cubic ScAgLiAl (F-43m, #216) by BEEF-vdW => minimum optical phonon frequency ω_min at the Γ point (imaginary modes negative) 177.2 cm⁻¹
monoclinic C6N6O3 (P21, #4), pressurized to 2 GPa by HSE06+D3 => calculated E_g^dir 3.995 eV